DD-r²SCAN run on monoclinic HfO2 in P21/c, C on O's site next to interstitial H, on the O site with 3 Hf neighbours at a mean 2.08 Å, net spin 0 μB at charge +3 and 1 μB at charge +2, in a metastable form at charge +3 (remark: it has rearranged away from the named sites; one charge is never the lowest (negative U); the carrier changes its orbital on the way; one vibration describes it poorly; the host also self-traps holes; from an extrapolated curve; such barriers missed their lab check, and real ones can be far lower) finished: Marcus activation energy for hole capture by the defect in charge state +2 = 0.02 eV
HSE06 hybrid DFT run on diamond cubic Si in Fd-3m, Se on Si's site, net spin 0 μB at charge +2 and 1 μB at charge +1 (remark: such barriers missed their lab check, and real ones can be far lower) finished: Marcus activation energy for hole capture by the defect in charge state +1 = 2.28 eV
r2SCAN meta-GGA run on β-Si3N4, platinum-on-silicon substitution, net spin 0 μB at charge 0 and 1 μB at charge -1 (remark: a lower electronic state was found; other motions may carry the capture; such barriers missed their lab check, and real ones can be far lower) finished: electron capture barrier from Marcus theory (initial charge state 0) = 2.44 eV
HSE06 hybrid DFT run on GaN, complex of a gallium vacancy and a scandium-on-gallium substitution, net spin 3 μB at charge 0 and 2 μB at charge -1 (remark: the spin is unsure; such barriers missed their lab check, and real ones can be far lower) finished: Marcus activation energy for hole capture by the defect in charge state -1 = 0.30 eV